{"formula": "rhombohedral Sc4ZrAu5", "sg": "No. 166", "xc": "DFT (r2SCAN)", "formation energy [eV per atom]": -0.78}